formula, symmetry, functional, average volume per atom [Å3/atom]
Mn₃Ir, P6₃/mmc, MACE-MPA-0 (machine-learned potential), 11.8